Calculated properties

Calculations on HfPtAl in P-62m with r2SCAN yield a theoretical density of 12.79 g/cm³. Calculations on Ba6Au3As2P in Immm with r2SCAN yield a theoretical density of 7.050 g/cm³, a mean nearest-neighbour (NN) spacing of 3.419 Å, a lattice parameter a of 5.616 Å, a cell parameter along the b axis of 7.944 Å, a unit-cell parameter c of 16.85 Å and an average distance from P to its 8 nearest neighbors of 3.409 Å. Calculations on Cd5HgS5Se in Pm with r2SCAN yield a theoretical density of 5.306 g/cm³, a mean nearest-neighbour (NN) spacing of 2.559 Å, a lattice parameter a of 7.262 Å, a cell parameter along the b axis of 4.200 Å, a unit-cell parameter c of 20.70 Å and a lattice parameter β (conventional cell) of 96.70 deg. With r2SCAN, we obtain for Ta8In2SnPbC4 in Imm2 a theoretical density of 13.50 g/cm³, a mean nearest-neighbour (NN) spacing of 2.390 Å, a lattice parameter a of 3.204 Å, a cell parameter along the b axis of 28.34 Å, a unit-cell parameter c of 5.556 Å and an average distance from Sn to its 12 nearest neighbors of 3.107 Å. With r2SCAN, we obtain for CuAuSn8 in C222 a theoretical density of 8.123 g/cm³, a mean nearest-neighbour (NN) spacing of 2.796 Å, a lattice parameter a of 6.408 Å, a cell parameter along the b axis of 12.00 Å, a unit-cell parameter c of 6.435 Å and an average distance from Au to its 8 nearest neighbors of 2.893 Å. Calculations on Po4S5O3 in P-43m with r2SCAN yield a theoretical density of 7.070 g/cm³, a mean nearest-neighbour (NN) spacing of 2.685 Å, a lattice parameter a of 6.259 Å, an average distance from O to its 4 nearest neighbors of 2.686 Å and an average distance from S to its 4 nearest neighbors of 2.726 Å. Calculations on ordered Sn1.25Ge0.25Si0.5C in P1 with r2SCAN yield a theoretical density of 5.735 g/cm³, a mean nearest-neighbour (NN) spacing of 1.949 Å, a lattice parameter a of 6.375 Å, a cell parameter along the b axis of 6.477 Å, a unit-cell parameter c of 6.599 Å and a mean nearest-neighbor distance dNN(Ge) of 2.122 Å. With HSE06, we obtain for Mg4SnTe4Se in Cm a theoretical density of 3.941 g/cm³, a mean nearest-neighbour (NN) spacing of 2.729 Å, a lattice parameter a of 23.49 Å, a cell parameter along the b axis of 4.471 Å, a unit-cell parameter c of 6.575 Å and a lattice parameter β (conventional cell) of 100.7 deg. Calculations on ordered ZrNBr0.25Cl0.25I0.5 in Fmm2 with HSE06+D3 yield a theoretical density of 4.771 g/cm³, a mean nearest-neighbour (NN) spacing of 2.364 Å, a lattice parameter a of 7.281 Å, a cell parameter along the b axis of 8.188 Å, a unit-cell parameter c of 18.45 Å and an average distance from Br to its 2 nearest neighbors of 2.773 Å. Calculations on ordered Mg0.8Hg0.2Se0.2Te0.8 in I-4 with r2SCAN yield a theoretical density of 4.551 g/cm³, a mean nearest-neighbour (NN) spacing of 2.697 Å, a lattice parameter a of 10.07 Å, a unit-cell parameter c of 6.380 Å and an average distance from Mg to its 4 nearest neighbors of 2.742 Å. Calculations on ordered Cs2SeTe0.5S1.5 in P1 with HSE06 yield a theoretical density of 3.841 g/cm³, a mean nearest-neighbour (NN) spacing of 2.804 Å, a lattice parameter a of 6.997 Å, a cell parameter along the b axis of 7.056 Å, a unit-cell parameter c of 8.505 Å and a mean nearest-neighbor distance dNN(S) of 2.215 Å. Calculations on Sr4Ni4Sb3AsN2 in P1 with r2SCAN yield a theoretical density of 5.932 g/cm³, a mean nearest-neighbour (NN) spacing of 2.241 Å, a lattice parameter a of 6.453 Å, a cell parameter along the b axis of 6.474 Å, a unit-cell parameter c of 8.200 Å and an average distance from As to its 3 nearest neighbors of 2.377 Å.